Computed values

- hexagonal boron nitride, Si substitutional on B neighboring a Be substitutional on B (Si<sub>B</sub>–Be<sub>B</sub>), at the measured lattice, charge +1, spin 1/2, about C1 symmetry, nucleus: B with 3 N at 1.42 to 1.46 Å, 1.46 Å from the atom with the most spin: HSE06 quadrupole coupling eQVzz/h of ¹¹B 3.70 MHz, field-gradient asymmetry η 0.16, net spin on the atom (in its Voronoi cell) -0.014 electrons, net s spin on the atom (in its PAW sphere) -0.004 electrons, net p spin on the atom (in its PAW sphere) -0.019 electrons
- hydroxylated monoclinic HfO2(-111), with 2.3 terminal OH and 2.3 bridging OH per nm², band of the wag of CH2 bonded to C and Si (mixed with the rock of CH3 bonded to C; one mode per cell) at the reacting site after the step O-H* + Si(nPr)Cl3 → O-Si(nPr)Cl2* + HCl, 1.3 nm² cell: rev-vdW-DF2 (remark: not checked against measurements; the product may have lower forms) infrared intensity (per cell, field normal to the surface) 0.4 km/mol
- gas-phase ion-pair formation e⁻ + Hf(OMe)4(py) → Hf(OMe)4⁻ + pyridine⁺ + e⁻, py: pyridine: B2GP-PLYP-D3(BJ)//ωB97X-D3(BJ) (remark: not checked against measurements) thermochemical threshold energy at 0 K 10.67 eV
- amorphous indium zinc oxide with an atomic In:Zn ratio of 1:3, In atom (bonded to 5 O; 2.91 Å from the defect) at interstitial H (charge +1; as a hydroxyl; nearest metals Zn at 2.3 Å, Zn at 2.5 Å, In at 2.6 Å, In at 2.9 Å and Zn at 2.9 Å): HSE06 on r2SCAN geometries (remark: such values missed their lab check, which had only other elements; a learned potential made the glass; includes a lasting rearrangement of the glass) quadrupole coupling C_Q of ¹¹⁵In 257 MHz
- polar Pca2_1 Hf<sub>0.5</sub>Zr<sub>0.5</sub>O<sub>2</sub>(001) slab between the N faces of two TiN(111) electrodes shorted together, 8 cation planes thick, ordered alloy, rock-salt TiN strained to fit the film, abrupt single-domain model, polarization counted from cubic fluorite, with 1/2 O removed for each outermost cation at its top interface, at the top electrode: PBEsol on r2SCAN+rVV10 geometries (remark: the same calculation in r2SCAN+rVV10 missed its lab check; an electrode reconstructed; includes any change in the interface's bonding) change in the electron barrier on polarization switching (pointing away from the electrode minus toward it) -0.25 eV
- disilicon dinitride oxide (Si<sub>2</sub>N<sub>2</sub>O) (space group Cmc2<sub>1</sub>, no. 36), N on the O site neighboring an Al substitutional on Si (N<sub>O</sub>–Al<sub>Si</sub>), charge 0, spin 1, about C1 symmetry, nucleus: Al with 4 N at 1.78 to 1.88 Å, part of the defect, 1.88 Å from the atom with the most spin: HSE06 quadrupole coupling eQVzz/h of ²⁷Al 11.6 MHz, field-gradient asymmetry η 0.40, net spin on the atom (in its Voronoi cell) -0.005 electrons, net s spin on the atom (in its PAW sphere) -0.005 electrons, net p spin on the atom (in its PAW sphere) -0.010 electrons, net d spin on the atom (in its PAW sphere) 0.003 electrons
- hydroxyl-terminated hexagonal La<sub>2</sub>O<sub>3</sub>(0001) with a surface OH density of 10.0 nm⁻², surface O atom (bonded to H and 3 La; donating an H bond to F; 0.2 Å below the adsorbate-free surface's top heavy atom) beside reacted ClF3 (split into ClF2 (on La) and F (on La)), surface coverage 0.83 nm⁻²: r2SCAN ΔSCF on r2SCAN+rVV10 geometries (remark: its lab check passed, but had no case like this; one of several forms of this termination; the surface is metastable, as it has a lower form; other products may be lower; a little less sure, as it converged slowly) core-level O 1s binding energy (from the vacuum level of the adsorbate-free surface, calibrated to one measured line) 533.86 eV
- CH<sub>2</sub> on the (0001) surface of ruthenium precovered with 2.9 CH<sub>2</sub>CHCH<sub>2</sub> species per nm², periodic surface cell of 1.02 square nanometres: rev-vdW-DF2 (remark: this method missed its lab check on clean surfaces) formation energy (against CH4(g) and H2(g)) 0.49 eV, change in adsorption energy from the clean surface (positive if weaker) 0.08 eV
- α-aluminum oxide (space group R-3c, no. 167), Ca substitutional on Al neighboring a C substitutional on Al (Ca<sub>Al</sub>–C<sub>Al</sub>), charge -3, spin 1/2, about C1 symmetry, nucleus: O with 3 Al at 1.75 to 1.83 Å, 2.4 Å from the atom with the most spin: PBEsol on HSE06 geometries isotropic ¹⁷O hyperfine coupling a -53.2 MHz, axial ¹⁷O hyperfine coupling b (A∥ = a + 2b) -11.4 MHz, quadrupole coupling eQVzz/h of ¹⁷O 3.05 MHz, net spin on the atom (in its Voronoi cell) 0.073 electrons
- rock-salt TiN (space group Fm-3m), vanadium (V, which isn't a vacancy) on Ti's site next to a vacancy of Ti, in the lowest form on its migration path: PBEsol (remark: not checked against measurements) local moment on the solute 0.0 μB, change in the total moment from the defect 0.0 μB
- gallium dangling bond back-bonded to three nitrogen atoms near the interface of SiO<sub>2</sub> on polar GaN faces, 0.7 Å into the GaN from interface 1, the Ga face, (0001), of GaN against SiO2, total charge 0, reaction: among the atoms of Ga-H + H2O, a step that breaks Ga-H and O-H and forms Ga-O, Ga-H and H-H: r²SCAN (remark: one path at one site in one model; a more direct path may be much lower; not checked against measurements) forward barrier 0.98 eV, reverse barrier 0.05 eV
- aqueous-phase reaction of HF<sub>2</sub>⁻ with SiH(SiH<sub>3</sub>)<sub>2</sub>-SiH<sub>3</sub> (Si cluster model) that breaks the Si-Si bond, explicit solvation by 2 further H2O, 1 mol dm⁻³ etchant, associative mechanism as an alternative to the lowest route found: ωB97M-V/SMD//B3LYP-D4 (remark: this method missed its lab check) Gibbs energy barrier at 25 °C (largest rise from the reactants or any minimum reached first) 105.4 kJ/mol
- amorphous In-Ga-Zn oxide (In:Ga:Zn = 1:3:2), Ga atom (bonded to 4 O; 3.56 Å from the defect) at an O vacancy (charge +2; the missing O was bonded to 2 In, 1 Ga and 1 Zn; nearest metals Zn at 2.2 Å, In at 2.3 Å, In at 2.3 Å, Ga at 2.9 Å and Ga at 3.2 Å): r²SCAN (remark: not checked against measurements; a learned potential made the glass; without the cell's charged background, about 0.2 eV higher per unit of positive charge; with the core hole its sign may differ) initial-state Ga 1s binding-energy shift (relative to its element's mean in the defect-free film) 0.40 eV, initial-state Ga 1s binding-energy shift (relative to the same atom without the defect) 0.39 eV
- isolated Au atom adsorbed on diamond(111) capped by a full monolayer of H, one per top C atom: PBEsol (remark: the same calculation in r2SCAN+rVV10 missed its lab check on metal adatoms) adsorption energy from the free atom (negative if bound) -0.643 eV
- bond-breaking step that turns adsorbed CH<sub>3</sub> into adsorbed CH<sub>2</sub> plus hydrogen adatom on Al/Ru-terminated RuAl(110): optB88-vdW//rev-vdW-DF2 (remark: the same calculation in rev-vdW-DF2 missed its lab check) activation barrier from the adsorbed reactant 0.33 eV
- CuCl(110) slab, ligand transfer Cl* + HI → I* + HCl, which hands I to a top Cu atom (originally bonded to 3 Cl), in-plane supercell area: 1.60 nm2: HSE06-D3(BJ)//r2SCAN+rVV10 (remark: r2SCAN+rVV10 missed its lab check on barriers; a lower path may exist; the whole slab distorted, so it may not be the real surface) activation barrier (from the adsorbed state) 0.37 eV, transition-state energy (relative to the separated reactants) -0.19 eV, reverse barrier (from the adsorbed products) 0.03 eV